Simulation summary

## BaPbPtO3 (space group C2/m)
r²SCAN results
mean Pb–neighbor distance (7 nearest neighbors): 2.686 Å